PBEsol ΔSCF on HSE06 geometries gives a Ga atom (bonded to 3 O at 1.78 to 1.89 Å and 1 N at 1.96 Å; bonded to the added N; 4.2 Å into the amorphous InGaZnO4 from the interface) at an O vacancy with added N (charge +4; spin moment 1 μB; 3.4 Å into the amorphous InGaZnO4 from the interface) in a stack of amorphous Al2O3 on amorphous InGaZnO4 (remark: atoms' shifts narrowly missed their lab check; one small model of the interface; includes a wider rearrangement of the stack; an unsure alignment; atoms move off their sites; the defect has rebonded away from its first site) an initial-state Ga 2p CLS vs. the mean line of the defect-free a-InGaZnO₄ interior of 0.84 eV and a final-state contribution to the Ga 2p core-level shift relative to the mean line inside defect-free amorphous InGaZnO₄ of -0.16 eV.
r2SCAN on HSE06 geometries gives Sr incorporated on the Ga sublattice in beta-Ga₂O₃ in C2/m (charge +1, spin 1, on the Ga site with 6 O at a mean 2.00 Å, about Cs symmetry, nucleus: Ga with 4 O at 1.81 to 1.89 Å, 1.89 Å from the atom with the most spin, mean of 2 alike) (remark: a lower, rearranged state exists; the isotropic part lacks core polarization; in a test radical the isotropic part was over 25% off the all-electron value) an isotropic hyperfine parameter a(⁶⁹Ga) of -31.8 MHz and a dipolar hyperfine coupling T(⁶⁹Ga) (A∥ = A_iso + 2T) of 0.64 MHz.
DFT (r2SCAN) gives a Zn atom (with a share of the trapped electrons; neighbours O at 1.96 and 1.98 Å; nearest metal Zn at 2.35 Å; 3.87 Å from the defect) at interstitial H (charge -1; as a hydroxyl; nearest metals Zn at 2.4 Å, Zn at 2.5 Å, Zn at 2.6 Å, Zn at 2.6 Å and Zn at 2.8 Å) in amorphous Ga-Zn oxide (Ga:Zn = 1:5) (remark: a learned potential made the glass; it may ionize in a larger cell; metals trap two of the electrons, and in HSE06 such forms are almost never as stable as charge +1; includes a lasting rearrangement of the glass) a s-electron gain inside the atomic sphere vs. the same atom with no defect of 0.15.
B3LYP-D4/C-PCM gives the aqueous cleavage of the Hf-O bond of Hf(OH)2F-OHf(OH)3 (a cluster model of HfO2) by H2O2 (keeping its O-O bond) (3 further explicit waters, etchant at 1 mol/L, a path on which the metal first binds the new group) (remark: this method missed its lab check; the metal has fewer neighbors than in many solids, so may react far more easily than its film; the metal may hold too few waters; ωB97M-V's barriers on metals are below measured ones; forms with a further bridge, which can be much lower, were left out) a free energy rise between the two structures that determine the ωB97M-V barrier (25 °C) of 54.2 kJ mol⁻¹.
r2SCAN+rVV10//rev-vdW-DF2 predicts that the Ni(NO)_ads → Ni_ads + NO_ads step on the Al-terminated NiAl(100) surface (remark: the same calculation in rev-vdW-DF2 missed its lab check) has an activation energy from the adsorbed reactant of 1.11 eV.
PBEsol on HSE06 geometries predicts that W incorporated on the Hf sublattice paired with Si incorporated on the Hf sublattice in ordered Hf₀.₅Zr₀.₅O₂ in Pc (polar orthorhombic phase, Hf and Zr in alternate (001) planes, charge 0, spin 1, about C1 symmetry, nucleus: Zr with 7 O at 2.06 to 2.26 Å, 3.35 Å from the atom with the most spin) (remark: hardly checked against measurements for such a metal; the isotropic part is numerically unsure by about 3 MHz; the isotropic part lacks core polarization) has an isotropic hyperfine parameter a for zirconium-91 of -9.91 MHz.
HSE06 ΔSCF on r2SCAN+rVV10 geometries gives a C atom (bonded to H and 2 C; C-C 1.38 to 1.39 Å; one of 2 alike) of intact adsorbed pyridine on clean amorphous Al₂O₃ (adsorbate coverage of 0.90 per nm²) (remark: one small patch, and a learned potential made the glass; a bond of the surface opens; less sure, as electrons probably drifted into a level that the hole pulls down) an E_B(C 1s) (adsorbate-free surface E_vac = 0, calibrated to one experimental line) of 292.07 eV.
DFT (r2SCAN) gives a Zn atom (bonded to 4 O; 3.36 Å from the defect) at an O vacancy holding one H (charge -1; as H on metal; the missing O was bonded to 2 Ga and 1 Zn; nearest metals Zn at 1.7 Å, Ga at 1.7 Å, Ga at 2.1 Å, Zn at 3.4 Å and Ga at 3.5 Å) in amorphous Ga-Zn oxide (Ga:Zn = 1:1) (remark: not checked against measurements; a learned potential made the glass; metals trap two of the electrons; without the cell's charged background, about 0.2 eV higher per unit of positive charge; with the core hole its sign may differ) a Zn 1s BE shift (initial state only) vs. mean Zn BE of the defect-free film of -0.39 eV and an initial-state ΔBE(Zn 1s) vs. the same atom without the defect of -0.02 eV.
LAK on r2SCAN geometries gives an O atom (bonded to 2 Ga and 1 Zn at 1.82 to 1.96 Å) in amorphous In-Ga-Zn oxide (In:Ga:Zn = 1:4:1) (defect-free, quenched sample 7) (remark: such values missed their lab check; a learned potential made the glass) a ¹⁷O NMR quadrupolar coupling parameter C_Q of -4.53 MHz.
transition-state theory with Eckart tunneling on CCSD(T)//ωB97X-D3(BJ) predicts that the gas-phase addition of BCl₃ to VOCl₃ to form V(BCl₂O)Cl₄ (remark: not checked against measurements; may be far slower at low pressure; its basis overbinds saddles with such heavy atoms, so the barrier is probably too low) has a log₁₀[k_∞(100 °C)/(cm³ molec⁻¹ s⁻¹)] of -24.6, a log₁₀[k_∞(200 °C)/(cm³ molec⁻¹ s⁻¹)] of -22.7, a log₁₀[k_∞(300 °C)/(cm³ molec⁻¹ s⁻¹)] of -21.4 and a log₁₀[k_∞(400 °C)/(cm³ molec⁻¹ s⁻¹)] of -20.5.
ωB97M-V//ωB97X-D3(BJ) gives the reactant adduct in the vapor-phase protolysis step YCl₃ + N₂H₄ → Y(NH₂NH)Cl₂ + HCl (multiplicity: singlet) (remark: not checked against measurements) a H(298 K) − ΣH(free reactants, 298 K) of -153.4 kJ mol⁻¹.
r2SCAN+rVV10 predicts that a Hf atom (in C4H13HfN2O; bonded to 2 N and O, and to 3 O of the surface) of the adsorbed product of the step O-Hf(NMe2)3* + H2O → O-Hf(NMe2)2(OH)* + HNMe2 (earlier: Hf(NMe2)4 binds at O-H and loses NMe2 as HNMe2) on monoclinic HfO₂(001) hydroxylated to 7.6 bridged OH groups/nm² (adsorbate coverage of 0.95 per nm²) (remark: the product may have lower forms) has a Hf-N bond length (min) of 2.06 Å, a longest Hf–N bond length of 2.07 Å, a bond distance R(Hf–O) of 2.09 Å, a closest Hf–O contact distance to the surface of 2.17 Å, a d_max(Hf–O_surf) of 2.21 Å and a vertical distance above the highest heavy atom of the adsorbate-free surface of 1.2 Å.
HSE06 (relaxed in HSE06) gives an interstitial O₂ molecule in a-InGaO with In:Ga = 1:5 (adjacent to a void, where the 0 charge state is a spin-triplet O₂ molecule with one O coordinated to In at 2.55 Å and the other to no cation) (remark: a learned potential made the glass; not checked against measurements, and a related check on crystals missed; one site in one model; includes a lasting rearrangement of the glass) a trap depth E_c − E_t (0/2-) of 1.00 eV and a trap depth E_c − E_t (0/-) of 1.20 eV.
hybrid DFT (HSE06) gives a Mn interstitial defect in monoclinic As₂Se₃ in P2₁/c (remark: a lower state may be missing; less sure for a partly filled d or f shell; this method missed its lab check) a trap level E_t − E_v (2+/0) of 1.52 eV and a trap depth E_c − E_t (2+/0) of 0.52 eV.
DFT (PBEsol) predicts that the band of the symmetric N-C stretch of CH3 bonded to N (one mode per cell) at the reacting site before the step NMe2* → NMe* + CH3* (earlier: NMe2 is adsorbed alone) on bare Ru(0001) (1.0 nm² cell) (remark: such values missed their lab check in r2SCAN+rVV10) has a band position (harmonic approximation) of 926 1/cm.
r2SCAN+rVV10 with HSE06 band edges predicts that an Au interstitial defect in triclinic ordered GeSe₀.₂₅S₀.₇₅ in P1̄ (ordered alloy) (remark: a lower state may be missing) has an upper limit of the stable charge-state range of 1 e and a lowest stable charge state q of -1 e.